GaAlBAs3 in No. 8, (0 1 0) slab, 7.5 Å thick layer by PBEsol → electron affinity 4.52 eV
Sb2SSeTe, freestanding sheet by SCAN+rVV10 (remark: doubtful) → electron affinity 5.05 eV
RbAgGaF6 in No. 5, (1 0 0) slab, 11.5 Å thick layer by OFR2 → electron affinity 6.94 eV
RbLi2F3 in I4/mmm, (100) surface, 7.7 Å film by WC → electron affinity 0.99 eV
B4P2AsSb in No. 160, (11-20) slab, 8.4 Å thick layer by LDA → electron affinity 4.97 eV
CdZn4S2Te3 in No. 160, (11-20) slab, 6.2 Å thick layer by HSE06 → electron affinity 3.38 eV
SbSeCl in No. 12, freestanding sheet, 2-layer by LDA → electron affinity 5.13 eV
BeZn3S2Se2 in R3m, (11-20) surface, 7.6 Å film by SG4 → electron affinity 3.38 eV
YSc4AlN6 in No. 12, (1 0 0) slab, 9.5 Å thick layer by mTASK → electron affinity 1.07 eV
PdP2S6 in C2, sheet, 1 layer by HSE06+D3 → electron affinity 5.21 eV
Ga3Al2P5 in Imm2, (100) surface, 5.8 Å film by HSE06 → electron affinity 4.87 eV
ordered Mg0.5Cd0.5S in No. 115, (1 0 0) slab, 10.2 Å thick layer by r²SCAN+D4 → electron affinity 3.66 eV
PtBiSe in No. 198, (0 0 1) slab, 6.4 Å thick layer by HSE06 (remark: doubtful: this k-mesh is coarse for a metal) → electron affinity 4.19 eV
MgHgZn2Te4 in No. 156, (11-20) slab, 4.4 Å thick layer by r2SCAN → electron affinity 3.11 eV
WMo4S4Se6 in No. 8, freestanding sheet, 1L by r²SCAN+D3(BJ) (remark: doubtful) → electron affinity 4.18 eV
MgLa2SiO6 in No. 87, (1 0 0) slab, 8.0 Å thick layer by r2SCAN → electron affinity 2.02 eV
Mo4S5Se2Te in No. 6, freestanding sheet, 2-layer by LDA (remark: doubtful) → electron affinity 3.78 eV
ordered SnS0.5Te0.5 in No. 26, (0 1 0) slab, 13.8 Å thick layer by vdW-DF3-opt1 → electron affinity 4.41 eV
BaZrWN4 in No. 11, (1 0 0) slab, 10.9 Å thick layer by r2SCAN → electron affinity 3.08 eV
CaCoF4 in No. 88, (1 0 1) slab, 9.4 Å thick layer by HISS → electron affinity 0.95 eV
CsSnF3 in Pnma, (010) surface, 6.8 Å film by r2SCAN → electron affinity 1.61 eV
BaN3Cl in No. 11, (0 1 0) slab, 4.4 Å thick layer by PBEsol+D3 → electron affinity 1.86 eV
Y2MnAsO8 in No. 119, (1 0 0) slab, 3.5 Å thick layer by HISS → electron affinity 4.21 eV
Mo3S2Se3Te in No. 8, freestanding sheet, 1L by HISS (remark: doubtful) → electron affinity 3.58 eV